formula  space group  theory  heat of formation [eV per atom]
Sc2SbTe  P63/mmc  r2SCAN+rVV10  -1.29
rubidium aluminate  Fd3̄m  HSE06+D3  -2.69
RbRe3As2  C2/m  r2SCAN  -0.23
MgSb₄Te₇  P3̄m1  r2SCAN+rVV10  -0.27
Mg₆Cu₂In  Immm  LDA  -0.09
LiSmO₂  P2₁/c  r2SCAN  -3.08
Hf3CAs  Cmcm  r2SCAN  -1.04
2H-LiNbSe2  P63/mmc  HSE06  -1.25